Computed values

Calculations on monoclinic AlB3NP3 (No. 6) with MACE-MPA-0 (machine-learned potential) yield a bulk modulus K of 140 GPa.

With PBEsol, we obtain for ScPtAu2 (P4/mmm) a bulk modulus K of 170 GPa.

With PET-OMat-S (machine-learned potential), we obtain for tetragonal Mn4Pt5 (No. 139) (remark: not the ground state) a bulk modulus K of 144 GPa.

With PET-MAD-S 1.6 (machine-learned potential), we obtain for Mg6Zn4CdSi (Cmmm) a bulk modulus K of 54 GPa.

With HSE06, we obtain for tetragonal Ta5CoSi2 (No. 115) a bulk modulus K of 213 GPa.

Calculations on In3GaAl2Sb6 (Pmm2) with PET-MAD-S 1.6 (machine-learned potential) yield a bulk modulus K of 46 GPa.

With PET-OMat-S (machine-learned potential), we obtain for orthorhombic Co5Al6 (No. 71) a bulk modulus K of 156 GPa.

With WC, we obtain for cubic ZnNi3S4 (No. 215) a bulk modulus K of 56 GPa.

Calculations on SiGe2 (C2221) with r2SCAN yield a bulk modulus K of 71 GPa.

Calculations on rhombohedral Pd2Cu3Ni2 (No. 160) with EAM (force field) yield a bulk modulus K of 136 GPa.

With MACE-MPA-0 (machine-learned potential), we obtain for Hf3Ti5C4S2O2 (Pm) a bulk modulus K of 184 GPa.

Calculations on hexagonal CaLiGe (No. 194) with PET-OMat-S (machine-learned potential) yield a bulk modulus K of 34 GPa.

Calculations on orthorhombic PdCu (No. 59) (on the lattice of PdAg) with HSE06 yield a bulk modulus K of 46 GPa.

With PET-MAD-S 1.6 (machine-learned potential), we obtain for CdZrN2 (P3m1) a bulk modulus K of 166 GPa.

With PBEsol, we obtain for tetragonal Zr6WPd (No. 139) (on the lattice of Nb6WPd) a bulk modulus K of 204 GPa.

With PET-OMat-S (machine-learned potential), we obtain for rhombohedral In5NAs3Sb (No. 160) a bulk modulus K of 48 GPa.

With r2SCAN, we obtain for W3Hf2Ta3C8 (P2/m) a bulk modulus K of 332 GPa.

Calculations on GdYO4 (Cm) with MACE-MPA-0 (machine-learned potential) yield a bulk modulus K of 148 GPa.

With PBEsol, we obtain for tetragonal FeSi5 (No. 140) a bulk modulus K of 147 GPa.

With r2SCAN, we obtain for tetragonal YAuZn2Ge (No. 107) a bulk modulus K of 99 GPa.

With PET-MAD-S 1.6 (machine-learned potential), we obtain for rhombohedral ordered CdSe0.8Te0.2 (No. 160) a bulk modulus K of 45 GPa.

Calculations on tetragonal Zr3Ni4 (No. 139) with MACE-MPA-0 (machine-learned potential) yield a bulk modulus K of 111 GPa.

With r2SCAN, we obtain for tetragonal ordered Ge0.5Sn0.5Pb2C2 (No. 82) a bulk modulus K of 84 GPa.

Calculations on cubic Ba2CrNbO6 (No. 225) with PET-OMat-S (machine-learned potential) (remark: not the ground state) yield a bulk modulus K of 150 GPa.

Calculations on tetragonal V2NbIr3 (No. 123) with r2SCAN yield a bulk modulus K of 288 GPa.

Calculations on tetragonal HfTiSi (No. 129) with HSE06 yield a bulk modulus K of 124 GPa.

With MACE-MPA-0 (machine-learned potential), we obtain for orthorhombic FeCo5 (No. 65) a bulk modulus K of 166 GPa.

With PBEsol, we obtain for rhombohedral CdGe2 (No. 166) (on the lattice of MgGe2) a bulk modulus K of 76 GPa.

With PET-OMat-S (machine-learned potential), we obtain for rhombohedral Sc4Ni3In (No. 166) (on the lattice of Sc4Pd3In) a bulk modulus K of 63 GPa.

With PBEsol, we obtain for rhombohedral BaSnO3 (No. 166) a bulk modulus K of 101 GPa. In experiments on BaSnO3 (cubic, Pm-3m), the bulk modulus is 146 GPa (ceramic).

With r2SCAN, we obtain for tetragonal Ni3Sn (No. 139) a bulk modulus K of 186 GPa.

With PET-OMAD-S (machine-learned potential), we obtain for tetragonal MgY2Ag (No. 119) a bulk modulus K of 49 GPa.